A neutral gold vacancy in Au3Mn2Pd7 [Fmmm] (Wyckoff position 4b (0, 0, 0.5), in the Au-rich limit) was studied in r2SCAN, where its formation energy E_f equals 1.51 eV.
Within r2SCAN, a neutral palladium vacancy in CsCl-type InPd (Pd-rich limit) is found to have a formation energy E_f of 0.81 eV.
Within r2SCAN+rVV10, a neutral indium vacancy in beta-indium(II) selenide (In-rich limit) is found to have a formation energy E_f of 2.63 eV.
Within r2SCAN, a neutral potassium vacancy in F7KSc2 [Cmmm] (K-rich limit) is found to have a formation energy E_f of 7.74 eV.
Within r2SCAN+rVV10, a neutral tellurium vacancy in Mo6Te8Y [R-3] (Wyckoff 6c, x = 0, y = 0, z = 0.24, tellurium-rich) is found to have a formation energy E_f of 2.39 eV.
Within r2SCAN, a neutral tantalum vacancy in Ru3Ta [P-6m2] (Ta-rich limit) is found to have a formation energy E_f of 1.55 eV.
Within r2SCAN+U, a neutral cobalt vacancy in CoKO9P3 [P-6c2] (Co-rich limit) is found to have a formation energy E_f of 6.17 eV.
A neutral calcium vacancy in Al2CaO6Si [Cc] (Ca-rich limit) was studied in r2SCAN, where its formation energy E_f equals 10.36 eV.
A neutral Mo vacancy in Mo3S4 [P-1] (site 2i at 0.29 0.5 0.01, Mo-rich) was studied in r2SCAN, where its formation energy E_f equals -0.04 eV.
Within r2SCAN, a neutral oxygen vacancy in GeMgO6Te [P-31c] (O-rich limit) is found to have a formation energy E_f of 3.18 eV.
A neutral cerium vacancy in CeHf7O16 [P1] (Ce-rich limit) was studied in r2SCAN, where its formation energy E_f equals 14.85 eV.
A neutral lanthanum vacancy in BLaO5Si stillwellite [P3_1] (La-rich limit) was studied in r2SCAN, where its formation energy E_f equals 15.50 eV.